orthorhombic SeO$_2$ [#26], +1.5% biaxial strain in the (100) plane, other dimensions held | r2SCAN+D3(BJ) | median optical transition energy 7.227 eV | E$_{strain}$ 0.513 meV atom⁻¹ | average in-plane normal stress (+ tensile, − compressive) 0.823 GPa